First-principles data

## reaction CoCp2* → Co(Cp)* + (Cp)* on Co/Si-terminated CoSi(100) precovered with 6.4 Cl per nm², 1.56 nm² cell
rev-vdW-DF2 results
remark: DFT didn't follow the whole path
r(Co···C) of the scissile bond in the transition structure: 2.05 Å
transition-state imaginary-mode wavenumber with immobile slab atoms, sign dropped: 229 1/cm
net Bader charge on the adsorbate in the activated complex: 0.58 e
ΔE_ZPE‡ for the forward reaction: -0.13 eV